Calculations on B5 Ni1 Ta3 in P-62m, hexagonal with DFT (r2SCAN) yield a net magnetic moment μ of 0.0 Bohr magnetons per atom.